Calculated properties

r2SCAN+rVV10 on r2SCAN geometries run on Ir [Fm-3m], (111) cleavage through a layer of substitutional V on Ir sites, V areal density 3.91 nm⁻², i.e. 1 per 4 in-plane primitive cells, uncharged cell, interlayer spacing 2.22 Å at the cut (remark: not checked against measurements) finished: change in the rigid work of separation per V atom (from the pure crystal's) = 0.62 eV, peak traction (in rigid separation, estimated at r2SCAN's peak opening) = 46.5 GPa, relative change in the peak traction (from the pure crystal's, estimated at r2SCAN's peak opening) = 3.2 %